Computed values

unsupported (101) nanosheet comprising 8 cationic layers of orthorhombic Pca21-ZrO$_2$, polar c axis, in-plane lattice parameters relaxed, as-cut surface areas, clean surfaces, faces labeled by the as-cut polarization by LDA on r2SCAN+rVV10 geometries (remark: not checked against measurements) -> E(parent bulk) − E(monoclinic P21/c bulk) 40.1 meV per cation
unsupported (010) nanosheet comprising 6 cationic layers of orthorhombic Pbcn-Hf$_{0.5}$Zr$_{0.5}$O$_2$, Miller indices referred to a 4.9 × 5.7 × 5.2 Å cell, alternating Hf and Zr planes, 2 H$_2$O adsorbed per 26 Å² cell on each surface by r2SCAN+rVV10 (remark: not checked against measurements) -> E(parent bulk) − E(monoclinic P21/c bulk) 131.9 meV per cation
unsupported 2-cation-layer HfO$_2$ (110) slab cleaved from the tetragonal P42/nmc phase, orientation given for a 3.6 × 3.6 × 5.2 Å bulk cell, uncapped, in-plane lattice optimized within the film's symmetry, areas referred to the as-cut film by HSE06 on r2SCAN+rVV10 geometries (remark: not checked against measurements) -> E(parent bulk) − E(monoclinic P21/c bulk) 154.7 meV per cation